DFT results

Task: estimate the HSEsol result for Sc2S3 in Fddd.
Answer: theoretical energy band gap 1.92 eV
Experimentally, it has a band gap of 2.8 eV.

Q: What does PBEsol give for a neutral Al vacancy in Mg5PdAl in P4/mmm (56-atom cell)?
A: The density of electronic states g(E) within roughly 0.4 eV on either side of the Fermi level is 0.368 states/eV per atom.

Task: estimate the PBEsol result for Br substituting for Se (next to 4 Hg) in Hg3Zn5S5Se3 in P3m1 (1 in 9) (remark: doubtful: the moment doesn't fit the electron count, so bands are partly filled on this k-mesh).
Answer: theoretical E_LUMO − E_HOMO 0.000 eV

Task: estimate the DSH result for a neutral P vacancy defect (site 5 of 8) in indium gallium aluminum phosphide (In3Ga3Al2P8) in #6 (32-atom supercell).
Answer: theoretical largest energy gap near the Fermi level 0.523 eV and theoretical E_LUMO − E_HOMO 0.000 eV